Computed values

With r²SCAN+rVV10, we obtain for a surface Al atom (bonded to 3 O, and to C of the adsorbate; 0.3 Å below the adsorbate-free surface's top heavy atom) beside intact adsorbed CO on bare amorphous Al2O3 (coverage 0.90 per nm²) (remark: one small patch, and a learned potential made the glass) an Al-O bond length (min) of 1.69 Å, a largest bond length d(Al–O) of 1.78 Å and an interatomic distance of the Al-C bond (substrate to adsorbate) of 2.14 Å.